Calculated properties

Within WC, Sn$_4$SrBa in P2/m, No. 10 is found to have a density of states within about 0.2 eV of the Fermi level of 0.082 states/eV per atom. Within r²SCAN, Cu$_2$AgNi$_3$Sb$_2$ in R3m, No. 160 is found to have a density of states within about 0.2 eV of the Fermi level of 0.505 states/eV per atom. Within MS-PBEl, NiCuAl in Imma is found to have a density of states within about 0.2 eV of the Fermi level of 0.481 states/eV per atom. Within EV93, LaPd3B in Pm-3m is found to have a density of states within about 0.2 eV of the Fermi level of 0.867 states/eV per atom. AlPtCoMn in F$\bar{4}$3m, No. 216 (biaxially strained by -0.5% in the (110) plane) was studied in GGA-PBEsol, where its density of states within about 0.2 eV of the Fermi level equals 0.237 states/eV per atom, its mean Fermi velocity equals 6.845 10⁵ m/s, its spin polarisation near the Fermi level equals 80.46 %, its largest spin moment on one atom equals 3.353 μB, its magnetocrystalline anisotropy (positive for an easy axis) equals 0.028 meV/atom and its magnetocrystalline anisotropy per volume (positive for an easy axis) equals 0.353 MJ/m³. Within HSE, Al$_2$CuNi$_3$Hf$_2$ in P3m1, No. 156 (at 6 GPa) is found to have a density of states within about 0.2 eV of the Fermi level of 0.238 states/eV per atom. VPbF$_6$ in R$\bar{3}$, No. 148 (in the PbMoF$_6$ lattice) was studied in r²SCAN, where its density of states within about 0.2 eV of the Fermi level equals 0.679 states/eV per atom, its spin polarisation near the Fermi level equals 100 % and its largest spin moment on one atom equals 0.989 μB. CoTe in I4/m, No. 87 was studied in GGA-PBEsol, where its density of states within about 0.2 eV of the Fermi level equals 0.822 states/eV per atom, its shear modulus (Hill average) equals 35.92 GPa, its Young's modulus (Hill average) equals 96.91 GPa, its elastic constant C11 equals 129.0 GPa, its elastic constant C12 equals 101.2 GPa and its elastic constant C13 equals 74.48 GPa.